Task: estimate the rev-vdW-DF2//r2SCAN+rVV10 result for the reaction C5H13O2Si* + H* → C3H8 + C2H6O2Si* at a full inhibitor layer of trimethoxy(propyl)silane (bound by Si(nPr)(OMe)3 + H* → SiC5H13O2* + CH4O; 2.3 per nm²) on hydroxylated monoclinic ZrO2 (-111) surface with a bridging OH density of 4.5 nm⁻² (A = 1.33 nm² per cell) (remark: r2SCAN+rVV10 missed its lab check on layers' densities and losses; other bonds change too).
Answer: reaction energy with products at infinite separation 0.64 eV

Task: estimate the DFT (r2SCAN) result for gamma′-Cu3Al (cell chosen so that a < b) (remark: not checked against measurements).
Answer: fraction of the Fermi surface area on open sheets 92 % and closed hole pockets, proportion of FS area 8 %

Q: What does DFT (r2SCAN) give for one F atom replacing one O atom in amorphous In-Ga oxide (In:Ga atomic ratio 1:2) (charge -1, as a fluoride ion, with two electrons trapped near it, with F bonded to Ga at 2.13 Å, Ga at 2.16 Å, In at 2.23 Å) (remark: a learned potential made the glass)?
A: The ω_max of the defect (harmonic, host fixed) is 315 1/cm and the QTAIM charge of that F atom is -0.82 e.

Task: estimate the hybrid DFT (HSE06) result for a Cr_{Si} center in β-silicon nitride (charge -1, spin 3/2, about Cs symmetry, nucleus: Si with 4 N at 1.70 to 1.75 Å, 3.13 Å from the atom with the most spin, mean of 2 alike).
Answer: net unpaired spin inside the atomic Voronoi polyhedron 0.008 electrons, spin-up minus spin-down s occupation in the atom's PAW sphere 0.003 electrons, p-projected spin magnetization within the atom's PAW sphere 0.004 electrons and d-orbital spin population in the atom's PAW sphere 0.001 electrons

Q: What does DFT (PBEsol) give for monoclinic P21/c ZrO2 doped with 6.25% C on the cation sites (σ = 0, single SQS configuration, Zr30C2O64) (remark: not checked against measurements)?
A: The computed energy gap (counting any defect levels) is 3.75 eV.

Q: What does ωB97M-V//r2SCAN+rVV10 give for the reaction Al(hfac)3* → Al vacancy + Al(hfac)3(g) at a top Al atom (originally bonded to 5 F) on amorphous AlF3 (a-AlF3) (surface area of 1.39 nm² per cell) (remark: not checked against measurements; a state may be metastable; crowded by its periodic images; one site of one small amorphous model)?
A: The E_des of the etch product is 2.75 eV.

Q: What does LC-ωPBE-D3(BJ)/SMD//B3LYP-D4 give for F⁻-mediated splitting of Si(GeH3)(OH)2-GeH3 (SiGe model cluster) at its Si–Ge bond under aqueous conditions (3 additional explicit water molecules, 1 M etchant, associative mechanism) (remark: this method missed its lab check; ωB97M-V's barriers for Ge and SiGe are far above those from measured etch rates)?
A: The free energy of activation ΔG_act (25 °C, max. rise from reactants or any prior minimum) is 49.9 kJ/mol and the base-10 logarithm of the per-bond Eyring rate in s⁻¹ at 25 °C and an etchant concentration of 1 mol L⁻¹ is 4.1.

Task: estimate the scalar-relativistic CCSD(T) result for the Si–Sr pair (neutral atoms, isolated) (lowest electronic state found, relative to the separated-atom limit) (remark: not checked against measurements).
Answer: interaction energy at a separation of 2 Å 2.866 eV, interaction energy at a separation of 2.2 Å 1.337 eV, interaction energy at a separation of 2.4 Å -0.093 eV and interaction energy at a separation of 2.6 Å -0.866 eV

Task: estimate the LC-ωPBE-D3(BJ)/SMD//B3LYP-D4 with no outer waters result for the aqueous conversion of [Ta(H2P2O7)(OH)3(H2O)] (distorted octahedral, singlet, ligand bound by 2 phosphoryl O, protonated at phosphoryl O ×2) to [Ta(H3P2O7)(OH)4(H2O)] (octahedral, singlet, ligand bound by 1 phosphoryl O, protonated at phosphoryl O ×3) (balanced by liquid water; ligand, in any protonation state: pyrophosphate) (remark: not checked against measurements).
Answer: ΔG° at 25 °C 29.7 kJ/mol

Q: What does transition-state theory on HSE06-D3(BJ)//r2SCAN+rVV10 give for the etch step (*Si)GeH(OH)2 → *SiH + Ge(OH)2(g) (Ge(OH)2 leaving) on Si(111) with one H bonded to every outermost Si atom (surface area of 1.15 nm² per cell) (remark: r2SCAN+rVV10 missed its lab check on barriers)?
A: The log10[k(25 °C)/s⁻¹] for crossing the barrier is -16.5, the log10[k(250 °C)/s⁻¹] for crossing the barrier is -3.9 and the log10[k(600 °C)/s⁻¹] for crossing the barrier is 2.8.

Task: estimate the r2SCAN+rVV10 on r2SCAN geometries result for one impact of a neutral 25 eV Ar atom on chlorinated monoclinic HfO2(-111), with 2.3 terminal Cl and 6.9 bridging Cl per nm² (incident along the normal, aimed at a point 0.1 Å from the highest Hf atom, on a line that passes 0.10 Å from Hf at the top and 1.27 Å from O 1.5 Å below the top, slab at 0 K, at the moment of the greatest force on the projectile) (remark: not checked against measurements; one trajectory, not a mean).
Answer: potential energy referenced to the undisturbed surface and a distant projectile 18.19 eV

Q: What does a collision-limit estimate on r2SCAN-D4//PBE0-D3(BJ) give for the gas-phase reaction MoF5(NMe2) → MoF5 + NMe2 (remark: not checked against measurements)?
A: The upper limit of log10 k∞ (k∞ in s⁻¹) at 200 °C is -4.5, the upper limit of log10 k∞ (k∞ in s⁻¹) at 300 °C is -0.2 and the upper limit of log10 k∞ (k∞ in s⁻¹) at 400 °C is 2.8.

Q: What does ωB97M-V//ωB97X-D3(BJ) give for the process SbH2(NH2)(g) + e⁻ → SbH(NH2)(g) + H⁺(g) + 2e⁻ (remark: not checked against measurements)?
A: The thermodynamic threshold (T = 0 K) is 16.12 eV.

Task: estimate the optB88-vdW//rev-vdW-DF2 result for the elementary step cyclo[C(CHCH3)CCHCHCH]_ads → cyclo[C(CCH3)CCHCHCH]_ads + H_ads at the Si-terminated NiSi2(111) surface (remark: not checked against measurements).
Answer: reaction energy at infinite separation of the adsorbed species 0.44 eV

Task: estimate the ωB97M-V/SMD//B3LYP-D4 result for aqueous Si-O scission with HF2⁻ as the etching species (SiF3-OSi(OH)2F cluster for SiO2) (3 additional explicit water molecules, 1 M etchant, associative mechanism) (remark: this method missed its lab check).
Answer: G_rel of the 4th TS (Si–O bond-breaking step, 25 °C, separated reactants as reference) -38.7 kJ/mol and Gibbs energy ΔG of the post-reactive complex relative to the reactants at infinite separation (25 °C) -59.5 kJ/mol

Task: estimate the CCSD(T)//ωB97X-D3(BJ) result for the NbO + F⁻ channel of DEA to gaseous NbOF (remark: not checked against measurements; some of this molecule's thresholds have a large triples correction).
Answer: thermodynamic threshold (T = 0 K) 2.43 eV